monoclinic Au$_3$F$_8$ [P2$_1$/c, #14] was studied in r2SCAN+rVV10, where its 11 component of the elastic stiffness tensor in Voigt notation equals 37.6 GPa, its 12 component of the elastic stiffness tensor in Voigt notation equals 26.3 GPa, its 13 component of the elastic stiffness tensor in Voigt notation equals 25.4 GPa, its 22 component of the elastic stiffness tensor in Voigt notation equals 77.4 GPa, its 23 component of the elastic stiffness tensor in Voigt notation equals 28.7 GPa and its 33 component of the elastic stiffness tensor in Voigt notation equals 38.0 GPa.
Within r2SCAN+U, Ag2CuCoO4 [P2/m] is found to have an energy above hull (E$_{hull}$) of 13 meV/atom and a mass per unit volume of 7.40 g/cm³.
Within DFT (r2SCAN), Cs2Au3H6 [C2/m] is found to have a 5p-projected electron count per Cs site in the occupied bands of 6.0, a DOS-weighted average of E − E$_F$ over occupied Cs 5p states of -9.16 eV, a 5d-projected electron count per Au site in the occupied bands of 9.7, a DOS-weighted average of E − E$_F$ over occupied Au 5d states of -3.88 eV, a 1s-projected electron count per H site in the occupied bands of 1.2 and a DOS-weighted average of E − E$_F$ over occupied H 1s states of -5.06 eV.
monoclinic Y$_2$V$_4$Al$_3$N$_3$ [C2/c, #15] was studied in DFT (r2SCAN), where its net magnetization equals 0.00 μB/atom.
monoclinic indium telluride chloride (InTeCl) [P2$_1$/c, #14] was studied in r2SCAN+rVV10, where its effective hole mass along a direction tilted 2° from the normal to the a–b plane equals 0.53 m_0, its hole effective mass along [010] equals 1.7 m_0 and its m* of holes at 2° from the a-axis equals 12 m_0.
Within r2SCAN+U, monoclinic Na$_2$CuHgF$_6$ [P2$_1$/c, #14] is found to have an unsigned on-site spin magnetic moment (Cu, w/ SOC) of 0.79 μB.
Within DFT (r2SCAN), the 99Ru Mössbauer effect in orthorhombic LuBiRu$_2$O$_7$ [Imma, #74] is found to have a mean isomer shift δ with respect to metallic ruthenium of -0.27 mm/s.
Within DFT (r2SCAN), Mn2Co3Ge [P-3m1] is found to have a net magnetization of 1.50 μB/atom.
triclinic C$_{16}$H$_{28}$Cl$_2$N$_4$NiO$_8$ [P$\bar{1}$, #2] was studied in r2SCAN+rVV10, where its magnitude of e²qQ/h at the Cl site equals 0.311 MHz and its highest ν$_{NQR}$(Cl) equals 0.163 MHz.
rhombohedral AcZnGeI [R$\bar{3}$m, #166] was studied in r2SCAN+rVV10, where its first-neighbor distance r(Zn–Ge) equals 2.60 Å, its first-neighbor distance r(Ac–Ge) equals 3.10 Å and its first-neighbor distance r(Ac–I) equals 3.40 Å.
Within DFT (r2SCAN), La2Cd2AsPO2 [P4mm] is found to have a first-neighbor distance r(La–O) of 2.40 Å, a first-neighbor distance r(Cd–P) of 2.69 Å and a first-neighbor distance r(Cd–As) of 2.75 Å.
Within DFT (r2SCAN), Y2Hf2N3 [C2/m] is found to have an ω$_p$ of 2.65 eV, a v$_F$,rms of 3.70 ×10⁵ m/s, a λ × ρ$_0$ of 27.9 ×10⁻¹⁶ Ω m², a minimum plasma frequency of 2.08 eV, a largest principal value of ω$_p$ of 3.19 eV and a best-axis ρλ of 19.8 ×10⁻¹⁶ Ω m².